| crystal | method | remark | result |
|---|---|---|---|
| one CO molecule on a suspended 1H-MoS2 monolayer with a MoS₆ vacancy (one Mo plus its six S neighbours) | RPBE-D3(0) on r2SCAN+rVV10 geometries | r2SCAN+rVV10 missed its lab check on the few such cases measured; the empty opening is metastable; one such state, which may not be the lowest | energy relative to the free gas when chemisorbed -2.23 eV |
| one O2 molecule on free-standing graphene with a six-atom hole (one ring) whose 6 rim atoms each carry one H | r2SCAN+rVV10 | r2SCAN+rVV10 missed its lab check on the few such cases measured; the gas may also react with the sheet | ΔETS for permeation (vs. free gas) 1.02 eV; energy of physisorption (negative if energetically favourable) -0.160 eV; permeation barrier from the physisorbed state 1.18 eV |
| one Ar atom on free-standing graphene with a four-atom hole (one C and its three neighbours) | r2SCAN+rVV10 | r2SCAN+rVV10 missed its lab check on the few such cases measured | ΔETS for permeation (vs. free gas) 4.80 eV; energy of physisorption (negative if energetically favourable) -0.113 eV |
| one helium atom on suspended monolayer 1H-MoTe2 with a single top-side tellurium vacancy | HSE06-D3(BJ) on r2SCAN+rVV10 geometries | r2SCAN+rVV10 missed its lab check on the few such cases measured; partly strain, at r2SCAN+rVV10's lattice constant | ΔETS for permeation (vs. free gas) 3.59 eV; translocation barrier from the upper-side physisorption well 3.62 eV |
| one He atom on free-standing 1H-MoS2 monolayer containing one O_S substitution in the upper S sublayer | RPBE-D3(0) on r2SCAN+rVV10 geometries | r2SCAN+rVV10 missed its lab check on the few such cases measured; partly strain, at r2SCAN+rVV10's lattice constant | ΔETS for permeation (vs. free gas) 5.68 eV; translocation barrier from the upper-side physisorption well 5.71 eV |
| single H2 molecule on free-standing pristine H-phase WS2 monolayer | HSE06-D3(BJ) on r2SCAN+rVV10 geometries | r2SCAN+rVV10 missed its lab check on the few such cases measured; bonds of the sheet break open; one such state, which may not be the lowest | dissociative chemisorption energy with respect to the gas-phase reference 2.89 eV |